First-principles data

ScInTe3 (scandium indium telluride) [No. 62] was studied in DD-RSH-CAM with spin-orbit coupling, where its theoretical difference between the lowest direct and fundamental band gaps (E_dir − Eg) in DD-RSH-CAM equals 0.32 eV.
Mg2Al2Se5 (magnesium aluminum selenide) [No. 164] was studied in a thermal average over PBEsol's bands (fitted to HSE06's, with spin-orbit coupling), where its hole conductivity effective mass (HSE06 bands) equals 0.998 m₀.